Simulation summary

crystal & system & functional & remark & lowest segregation energy, referenced to a substitutional site in bulk RhAl (negative values favour segregation) [eV] \\
\hline
S_Rh at the Σ3 (112)[1-10] STGB in CsCl-type RhAl & areal solute density 1/0.87 nm⁻² & RPBE & not checked against measurements & -1.36 \\